First-principles data

oxygen vacancy defect in a monoclinic-phase HfO2(010) capacitor with top and bottom TiN(001) electrodes and 7.5 more oxygen atoms per nm², N = 9.4×10¹³ cm⁻², 1.6 Å from the electrode's outermost plane at interface 1, site with 1 Hf and 1 Ti bonds / DFT-PBEsol (remark: one site in one model; only metastable here; not checked against measurements) / defect formation energy for electrons exchanged with the electrode Fermi level, with respect to O2 molecules: 3.34 eV / energy of O uptake by the electrode from this site onto an interior N site, the N relocating towards or into the interface (negative when downhill): 2.49 eV / O scavenging energy, site to pre-existing electrode N vacancy (negative if favorable): -1.45 eV / E(O moved to nearer interface) − E(O at this site): 0.98 eV